First-principles data

Q³ α-cristobalite SiO2(101) surface (4.9 SiOH nm⁻²), band of the bend of CH bonded to two C and Hf (mixed with the C-C stretch of CH bonded to two C and Hf; the highest in wavenumber of 6 such; 4 modes per cell) at the reacting site before the step O-Hf(C5H5)2Cl* + H2O → O-Hf(C5H5)2(OH)* + HCl (earlier: HfCp2Cl2 binds at O-H and loses Cl as HCl), 1.6 nm² supercell
functional: r²SCAN+rVV10
remark: not checked against measurements
surface-normal component of the infrared intensity per cell: 3.3 km/mol